First-principles data

crystal; space group; case; functional; E_surf [J m-2]
(101) NbMo4Si3 surface; I4/mcm, no. 140; -; r2SCAN; 2.27
CuCdGaTe3; Cm; (010) surface; r2SCAN; 0.30
Zr2TiO6; Pbcn; (110) surface; r2SCAN; 1.17
(10-1) Cd2Ga2Se5 surface; P2_1, no. 4; -; r²SCAN+rVV10; 0.50
(13-1) MnAlCl6 surface; C2, no. 5; -; r²SCAN+rVV10; 0.26
(121) ytterbium dichloride surface; Pbca, no. 61; -; r2SCAN; 0.31
Mg3Ga3N5; P-1; (010) surface; r2SCAN; 1.35
(015) MoPd2 surface; Immm, no. 71; -; r2SCAN; 2.35